First-principles data

compound; case; method; remark; BE(Zn 2p3/2) relative to E_vac of the surface prior to adsorption (single-line experimental calibration) [eV]
am-InGaZnO₄ with a surface OH concentration of 6.9 per nm²; Zn atom (bonded to 2 C, and to O of the surface) of intact adsorbed ZnMe2, coverage 0.86 per nm²; HSE06 ΔSCF on r2SCAN+rVV10 geometries; "its lab check passed, but had no case like this; one small patch, and a learned potential made the glass; the surface is metastable, as it has a lower form; its calibration, in a metal, may not carry over"; 1026.55